BEEF-vdW run on NbFePb2O6 (space group I4/mmm, tetragonal), Bi-for-Pb substitution (Bi(Pb)), 1 in every 6 substituted (remark: not the ground state) finished: average DOS within approximately ±0.4 eV of the Fermi level = 0.211 states/eV per atom, near-E_F spin polarization = -91.89 %, total spin moment per cell = 14 Bohr magnetons, largest local spin magnetic moment μ_spin = 3.901 Bohr magnetons
HSE06 run on ordered Sn0.75Ge0.25Te (space group Amm2, orthorhombic) (remark: doubtful: it includes the strain energy of another functional's geometry) finished: energy relative to the composition-weighted average of GeTe and SnTe in their I4/mmm forms = 11.17 meV per atom
LDA run on AgPd2RhMg4 (space group R-3m, rhombohedral), neutral Mg-on-Ag antisite (Mg(Ag)), 32-atom simulation cell, with respect to the elemental phases (remark: doubtful: it includes the strain energy of another functional's geometry) finished: formation energy E_f = 0.42 eV
PBEsol run on Bi3Sr2 (space group Pnna, orthorhombic), neutral O in an interstitial position (O(i)), Bi-rich limit, 40-atom supercell finished: formation energy E_f = -2.57 eV
PBEsol run on IrCr5 (space group P4/mmm, tetragonal) finished: volume per atom = 11.7 Å³/atom
r2SCAN run on Zr6N6TeS2 (space group P-31m, trigonal) finished: D_calc = 5.918 g cm⁻³, average nearest-neighbor distance = 2.282 Å, lattice constant a = 6.325 Å, unit cell dimension c = 6.667 Å, mean Te–neighbor distance (18 nearest neighbors) = 3.282 Å, mean S–neighbor distance (18 nearest neighbors) = 3.270 Å
PET-OMat-S (machine-learned potential) run on RuFeK2O6 (space group R3m, rhombohedral) finished: elastic Debye temperature θ_D = 364.3 K
HLE16 run on CrK3H6 (110) (space group Fm-3m, cubic), 11.9 Å slab finished: magnetic moment = 0.30 μB per atom